crystal; symmetry; case; functional; remark; result
Al3O3N; R-3m; interstitial Fe; r2SCAN; with the framework broken; binding energy of one added Fe atom -8.33 eV
PtN2; Pa-3; interstitial Fe; r2SCAN; -; "binding energy of one added Fe atom -9.06 eV; volume that one added Fe atom takes up 20.8 Å³; change of the cell's net moment with one Fe atom added 2.01 μB"
CdZn3Se4; P-43m; interstitial Fe; r2SCAN; may include the filling of a band; binding energy of one added Fe atom -3.39 eV
hexagonal Hf₂BBi; P6₃/mmc; Fe at an interstitial site; r2SCAN; -; "binding energy of one added Fe atom -2.65 eV; volume that one added Fe atom takes up 16.9 Å³; change of the cell's net moment with one Fe atom added 2.15 μB"